{"compound": "NiPdAuZn3", "space_group": "I4/mmm", "method": "r2SCAN", "DOS within ~0.4 eV of EF [states/eV per atom]": 0.312}
{"compound": "FePt3Ni12", "space_group": "P4/mmm", "method": "r2SCAN", "DOS within ~0.4 eV of EF [states/eV per atom]": 1.021, "spin polarization around the Fermi energy [%]": -68.47, "largest single-site spin moment (m_max) [μ_B]": 3.137}
{"compound": "Gd3TiO", "space_group": "P-4m2", "system": "on the lattice of Gd3ZrO", "method": "r2SCAN", "DOS within ~0.4 eV of EF [states/eV per atom]": 0.956, "spin polarization around the Fermi energy [%]": 3.25, "largest single-site spin moment (m_max) [μ_B]": 7.159}
{"compound": "Ta4V6PbSi", "space_group": "P-3m1", "system": "on the lattice of Ta4V6GeSi", "method": "MS2", "DOS within ~0.4 eV of EF [states/eV per atom]": 0.990}
{"compound": "MnRh2Cd4", "space_group": "P4/mmm", "method": "r2SCAN", "DOS within ~0.4 eV of EF [states/eV per atom]": 0.444, "largest single-site spin moment (m_max) [μ_B]": 4.277}
{"compound": "Fe7Si2O12", "space_group": "C2/c", "method": "r2SCAN", "DOS within ~0.4 eV of EF [states/eV per atom]": 0.290, "largest single-site spin moment (m_max) [μ_B]": 3.816}
{"compound": "La2MnPt3As4", "space_group": "P-4m2", "system": "spins alternating (100) planes", "method": "HSE06", "DOS within ~0.4 eV of EF [states/eV per atom]": 0.241, "largest single-site spin moment (m_max) [μ_B]": 4.249}
{"compound": "Nb2Si5C4Ge3", "space_group": "R3m", "system": "at 1 GPa", "method": "r2SCAN", "DOS within ~0.4 eV of EF [states/eV per atom]": 0.390}
{"compound": "TaPb2", "space_group": "Fddd", "system": "+3% uniaxial strain along [010], other dimensions held", "method": "OFR2", "DOS within ~0.4 eV of EF [states/eV per atom]": 0.574}
{"compound": "ordered PdSi1.5Ge0.5", "space_group": "Pn-3m", "method": "LDA", "DOS within ~0.4 eV of EF [states/eV per atom]": 0.323}
{"compound": "Fe6Cu3PdNi2", "space_group": "P4/mmm", "system": "-1.5% biaxial strain in the (001) plane", "method": "HISS", "DOS within ~0.4 eV of EF [states/eV per atom]": 0.357, "spin polarization around the Fermi energy [%]": -43.20, "largest single-site spin moment (m_max) [μ_B]": 3.280}
{"compound": "Ni7Zn3", "space_group": "C2/m", "system": "no spin", "method": "PBEsol", "DOS within ~0.4 eV of EF [states/eV per atom]": 1.185, "energy with respect to the ferromagnetically initialized state [meV per Ni atom]": 5.12}